First-principles data

Q: What does DFT-HSE06 give for monoclinic RuLaGeSi (P2_1/m)?
A: The theoretical band gap is 0.00 eV.

Task: estimate the DFT (LDA) result for hexagonal Pb5Ba (P6/mmm) (keeping the BaSn5 lattice).
Answer: theoretical band gap 0.00 eV

Task: estimate the DFT-HSE06 result for orthorhombic HMnOI (Pmc2_1).
Answer: theoretical band gap 2.30 eV

Task: estimate the WC result for cubic NiMoTi2 (Fm-3m).
Answer: theoretical band gap 0.00 eV